Simulation summary

1. Pt2S2ClF3 [P1]: rVV10 theoretical direct gap E_g,dir 1.855 eV